DFT results

Task: estimate the r2SCAN meta-GGA result for an Au substitutional on Mg in rock-salt MgO (spin magnetic moments of 1 and 0 μB in charge states 0 and -1, respectively) (remark: such values missed their lab check).
Answer: emission linewidth at 0 K for electron capture by the 0 charge state 0.71 eV and PL FWHM (0 K, hole capture, initial charge -1) 0.63 eV

Task: estimate the PBEsol ΔSCF on r2SCAN+rVV10 geometries result for a C atom (bonded to H and 2 C, and to Zn of the surface) of intact adsorbed acetylacetone (enol) on hydroxyl-terminated wurtzite ZnO(0001) with bridging OH at a surface density of 5.6 nm⁻² (θ = 0.92 nm⁻²) (remark: not checked against measurements; the slab has an unscreened polarization field; at best metastable, as a reacted form is lower; a bond of the surface opens).
Answer: BE(C 1s) − BE(C 1s of C bonded to H and 2 C in Hacac gas) -2.84 eV